First-principles data

According to PBEsol, Zr2HfN (P63/mmc) has a D(E) averaged from about 0.2 eV below to about 0.2 eV above EF of 0.929 states/eV per atom, a shear modulus (VRH average) of 56.43 GPa, a Young's modulus (Voigt–Reuss–Hill average) of 149.3 GPa, an elastic stiffness coefficient c11 of 224.0 GPa, an elastic stiffness coefficient c12 of 127.9 GPa and an elastic stiffness coefficient c13 of 76.25 GPa.
At the r2SCAN level, MgAl2Se2S2 (P2) shows a density ρ of 3.026 g/cm³, an average nearest-neighbour interatomic distance of 2.337 Å, a cell parameter a of 5.336 Å, a unit cell dimension b of 5.293 Å, a unit-cell edge length c of 5.838 Å and a cell angle beta (conventional cell) of 91.52 °.
According to r2SCAN, Sr3InO (Pm-3m) has a wavenumber of the lowest-lying optical phonon at the Brillouin zone centre (negative if imaginary) of 86.35 cm-1, an EPC constant λ of 0.438 and an average distance an electron travels between collisions at 300 K of 4.345 nm.
According to PET-OMat-S (machine-learned potential), ordered Ga0.75Al0.25N (R3m) (+1.6% uniaxial strain along [11-20]) has an E_strained − E_unstrained of 2.617 meV/atom and a uniaxial stress (tension positive) of 4.514 GPa.
At the MN15-L level, AcHgO6I (P312) (+3% biaxial strain in the (10-10) plane) shows a calculated Eg of 2.0 eV.
According to HISS, WGeSi (I4mm) has a D(E) averaged from about 0.2 eV below to about 0.2 eV above EF of 0.051 states/eV per atom, a shear modulus (VRH average) of 207.5 GPa, a Young's modulus (Voigt–Reuss–Hill average) of 480.2 GPa, a VRH Poisson's ratio of 0.157, a longitudinal wave velocity of the polycrystalline aggregate of 6.719 km/s and a transverse wave speed cT in a polycrystalline solid of 4.285 km/s.
According to r2SCAN, ordered Zn0.75Hg0.25S (P-43m) has an enthalpy of mixing ΔH_mix from the F-43m end members ZnS and HgS of 18.69 meV/atom.
According to PBEsol, BaMgAu2Ga2 (P-3m1) (remark: without LO-TO splitting) has an ω_max(Γ) of 226 cm-1.
According to PBEsol, Hg2GeTe4 (I-4) has an E_f of -0.1 eV atom⁻¹.
According to PBEsol, LiRbK2OI2 (I4mm) (remark: without LO-TO splitting) has an ω_max(Γ) of 656 cm-1.
According to WC, ScInTe2 (C2/m) has a D(E) averaged from about 0.4 eV below to about 0.4 eV above EF of 0.352 states/eV per atom.
At the PET-OMat-S (machine-learned potential) level, GeSi10C (P3m1) (remark: without LO-TO splitting) shows an ω_max(Γ) of 720 cm-1.